{"compound": "amorphous GaZnO_x (Ga/Zn = 1/5)", "system": "O atom (bonded to 1 Ga and 2 Zn; 2.96 Å from the defect) at interstitial H (charge +1; as a hydroxyl; nearest metals Zn at 2.3 Å, Zn at 2.4 Å, Zn at 2.4 Å, Ga at 2.6 Å and Zn at 3.1 Å)", "method": "r2SCAN", "remark": "not checked against measurements; a learned potential made the glass; includes a lasting rearrangement of the glass; without the cell's charged background, about 0.2 eV higher per unit of positive charge; with the core hole its sign may differ", "O 1s binding energy shift in the initial-state approximation, relative to the O mean in the pristine film [eV]": -0.26, "initial-state O 1s core-level binding energy shift relative to the same atom in the defect-free structure [eV]": -0.01}